First-principles data

DSH gives perfluoronaphthalene (C₁₀F₈) a calculated minimum vertical band gap of 5.976 eV.